[DFT (PBEsol)] L10 NiFe (P4/mmm, tetragonal), B_i[0] center, 32-atom supercell, Fe-rich conditions: formation energy E_f = 0.55 eV
[HSE06 hybrid DFT] CuPt-ordered In2AsSb, (11-20) face, 4.5 Å thick film: EA = 3.36 eV
[DFT-LDA] rhombohedral MoSeTe (R3m, rhombohedral), 2D sheet, 2-layer (remark: doubtful): ionization energy = 4.41 eV
[rev-vdW-DF2] monoclinic AlBN2 (Cm, monoclinic): lattice parameter along the a axis = 5.662 Å, unit cell dimension b = 2.721 Å, c-axis length = 4.843 Å
[HSE06 hybrid DFT] InGa2Al2As5 (Cm), (010) surface, 6.2 Å film: EA = 4.59 eV
[DFT (PBE)] monoclinic Ba2Ca2LiMg3Zn4 (Pm, monoclinic): average bond length from Mg to its 12 closest atoms = 3.296 Å, average bond length from Li to its 12 closest atoms = 3.325 Å
[PET-OMAD-S (machine-learned potential)] rhombohedral CdZnSeTe (R3m, rhombohedral), (11-20) face, 8.6 Å thick film: specific surface energy = 0.31 J m⁻²
[DFT (PBE)] C40 CrSi2 (P6222, hexagonal), (0001) face, 8.5 Å thick film (remark: doubtful): work function = 4.19 eV [expt.: CrSi2 (P6222): work function 3.78 eV]
[r2SCAN meta-GGA] monoclinic Sn2Si3Ge5 (C2, monoclinic): V/N = 23.9 Å3/atom
[DFT (PBE)] monoclinic BaAgCuO2 (C2/c, monoclinic): calculated band gap = 1.72 eV
[DFT (PBE)] orthorhombic SnGeSSe (Pmc21, orthorhombic): hole conductivity effective mass (directional harmonic mean) = 0.319 mₑ
[r2SCAN meta-GGA] monoclinic Pt2S2SeTe (Pm, monoclinic), Te_i[0] center, 24-atom supercell, elemental reference states (remark: doubtful: it includes the strain energy of another functional's geometry): formation energy E_f = 3.11 eV